{"formula": "protonolysis channel of the gas-phase RuF5 + HN(CH3)2 reaction leading to Ru(N(CH3)2)F4 + HF", "xc": "r²SCAN-D4//ωB97X-D3(BJ)", "remark": "the same calculation in ωB97M-V missed its lab check on transition metals' reaction enthalpies", "molar reaction enthalpy ΔrH at T = 298 K [kJ/mol]": -120.9}
{"formula": "substitutional P on a Si site at the C54 TiSi2(001)/Ta-terminated WC-type TaN(0001) coincidence interface", "case": "substituting on the most open Si site, one solute atom per 1.38 nm², matched at 7:19 surface cells, rotated by 4.2°, TaN strained by -1.2% and -1.8%, with a the shortest axis and c the longest", "xc": "r²SCAN", "remark": "not checked against measurements; an idealized interface, with no sites tried inside the TaN; the host has moments that may be an artifact", "E_seg relative to a substitutional site in bulk TiSi2 (negative if bound) [eV]": 0.12}